With HSE06+D3, we obtain for CaPO$_3$F·2H$_2$O in P$\bar{1}$, no. 2 a calculated bandgap energy of 7.19 eV.

With r2SCAN+U, we obtain for Li$_5$Ni$_5$Sn$_2$O$_{12}$ in C2, no. 5 a calculated bandgap energy of 0.71 eV.